Formula; Space group; Method; Heat of formation [eV per atom]
orthorhombic K4Nb2S11; Pca2_1, #29; vdW-DF2; -1.1